r2SCAN+rVV10 gives a Fm-3m ZrB12(110)/P4/mmm TiAlN2(001) [rock salt (100)] stack a separation work of 3.01 J/m^2, a minimum interfacial distance of 1.61 Å and a work function of ZrB12 minus that of TiAlN2 of 2.54 eV.

r2SCAN+rVV10 predicts that a P63/mmc PtSn(10-10)/I-42d AgGaS2(101) stack has a minimum interfacial distance of 2.52 Å and an interface dipole barrier of -0.614 eV.

r2SCAN+rVV10 with HSE06 band edges predicts that I-42d AgGaS2(101)/P63/mmc AgAlO2(10-10) has a valence band offset of AgGaS2 with respect to AgAlO2 of 0.922 eV and a conduction band offset of AgGaS2 with respect to AgAlO2 of 0.317 eV.

r2SCAN+rVV10 gives a F-43m TaRuSb(110)/Fddd Sc2S3(001) stack a separation work of 1.13 J/m^2, a minimum interfacial distance of 2.46 Å and an interface dipole barrier of 0.0429 eV.

r2SCAN+rVV10 with HSE06 band edges gives the P63/mmc Zn(0001)/Fm-3m Na2Se(111) interface, lattice match 2 (remark: this method failed a lab check: a barrier's change between two metals on one substrate) a barrier height Φ_Bn of 0.802 eV and a barrier height Φ_Bp of 2.15 eV.

r2SCAN+rVV10 with HSE06 band edges gives F-43m GaSb(111)A/R-3m Ge4As2Te7(0001) a valence band offset of GaSb with respect to Ge4As2Te7 of 0.0748 eV and a conduction band offset of GaSb with respect to Ge4As2Te7 of 0.524 eV.

r2SCAN+rVV10 with HSE06 band edges predicts that the P63/mmc Er(0001)/P-4m2 CdZnTe2(112) [zincblende (110)] interface, lattice match 3 (remark: this method failed a lab check: a barrier's change between two metals on one substrate; 4f levels left out) has a barrier height Φ_Bn of 0.393 eV and a barrier height Φ_Bp of 1.14 eV.

r2SCAN+rVV10 with HSE06 band edges gives 1L-SnSb2Te4/1L-PtTeS (remark: unreliable, as it has next to no gap) a conduction band offset of SnSb2Te4 with respect to PtTeS of 0.254 eV.